NH2/H-terminated AlN(10-10) (one NH2 on each top-layer Al, one H on each top-layer N), surface N atom (bonded to H and Al, and to W of the adsorbate; 0.2 Å above the adsorbate-free surface's top heavy atom) beside intact adsorbed WF6, coverage 1.08 per nm² | HSE06 ΔSCF on r²SCAN+rVV10 geometries (remark: its lab check passed, but had no case like this; at best metastable, as a reacted form is lower; a bond of the surface opens) | binding energy Eb of the nitrogen 1s level with respect to the vacuum level of the surface without adsorbates (calibrated to one measured line) 401.47 eV | EB(N 1s) − EB(substrate N 1s) 0.53 eV